Simulation summary

Within r²SCAN, Y4RhIn12 (Im-3m) is found to have a mean Bader charge (Y) of 1.51 e, a mean Bader charge (Rh) of -0.95 e and a mean Bader charge (In) of -0.42 e.

Within r2SCAN+rVV10, CuScSnTe3 (C2/m) is found to have an electrons per atom (filled shells, Sn 5p) of 1.9, an electrons per atom (filled shells, Te 5s) of 1.8, a band centre from the valence band top (filled shells, Te 5s) of -11.69 eV, an electrons per atom (filled shells, Te 5p) of 4.6 and a band centre from the valence band top (filled shells, Te 5p) of -3.16 eV.

CaCrTeO6 (P-31c) was studied in r²SCAN, where its electron mass (in the ab plane) equals 33 m_e.

Within r²SCAN, CaAg2Sb2 (Cmcm) is found to have a states at the Fermi level per eV per atom of its element (Ca 3d) of 0.28, a states at the Fermi level per eV per atom of its element (Ag 4d) of 0.076, a states at the Fermi level per eV per atom of its element (Sb 5s) of 0.019 and a states at the Fermi level per eV per atom of its element (Sb 5p) of 0.56.

NaFe(SO4)2 (C2/m) was studied in r2SCAN+U, where its bulk over shear modulus equals 1.37, its longitudinal sound speed equals 5.31 km/s, its transverse sound speed equals 3.23 km/s, its mean sound speed equals 3.57 km/s, its Debye temperature equals 460 K and its minimum lattice thermal conductivity equals 1.2 W/(m K).

NbRh3Zn2 (P4/mmm) was studied in r²SCAN, where its field gradient Vzz (Nb) equals 4.61 ×10²¹ V/m², its field gradient's asymmetry (Nb) equals 0.00, its quadrupole coupling size (Nb) equals 35.7 MHz, its highest NQR line (Nb) equals 5.95 MHz, its field gradient Vzz (Zn) equals -0.45 ×10²¹ V/m² and its field gradient's asymmetry (Zn) equals 0.00.

Within r²SCAN, Rh3Pd2B2 (C2/m) is found to have a shear modulus of 68.8 GPa, a Young's modulus of 187 GPa, a Poisson ratio of 0.36, a density of 10.7 g/cm³, a hydrostatic bulk modulus of 214 GPa and a universal anisotropy index of 0.20.

RbGeI2Br (Cm) was studied in r2SCAN+rVV10, where its electron mass (at 5° from a) equals 0.11 m_e, its electron mass (along b) equals 0.18 m_e and its electron mass (at 5° from the normal to the ab plane) equals 0.93 m_e.

Within r²SCAN, BaRhZn2 (R3m) is found to have a volume of 24 Å³ per atom.

La5Sn3S (P63/mcm) was studied in r²SCAN, where its log moment slope with log volume equals 0.38 and its hydrostatic bulk modulus equals 56.2 GPa.

Ni2HfTe3 (P21/m) was studied in r2SCAN+rVV10, where its net spin moment (with spin-orbit coupling) equals 0.75 μB per formula unit.

Within r²SCAN, LaMnFeP2 (I-4m2) is found to have a bulk modulus of 81 GPa.

C15H18ClIN2O2Pt (P-1) was studied in r2SCAN+rVV10, where its quadrupole coupling size (Cl) equals 48.0 MHz and its highest NQR line (Cl) equals 24.0 MHz.

Within r2SCAN+U+rVV10, MnOAt2 (C2/m) is found to have a plasma frequency of 4.21 eV, a rms Fermi velocity of 11.6 ×10⁵ m/s, a resistivity times mean free path of 33.1 ×10⁻¹⁶ Ω m², a lowest plasma frequency of 0.22 eV, a highest plasma frequency of 7.28 eV and a resistivity times mean free path along best axis of 11.1 ×10⁻¹⁶ Ω m².

Within r2SCAN+rVV10, Pu2SbTe (P4/mmm) is found to have a states at the Fermi level per eV per atom of its element (Pu 6d) of 0.26, a states at the Fermi level per eV per atom of its element (Pu 5f) of 2.55, a states at the Fermi level per eV per atom of its element (Sb 5s) of 0.004, a states at the Fermi level per eV per atom of its element (Sb 5p) of 0.13, a states at the Fermi level per eV per atom of its element (Te 5s) of 0.003 and a states at the Fermi level per eV per atom of its element (Te 5p) of 0.042.

Y8CTe3S3 (R-3m) was studied in r2SCAN+rVV10, where its quadrupole coupling size (S) equals 1.18 MHz and its highest NQR line (S) equals 0.634 MHz.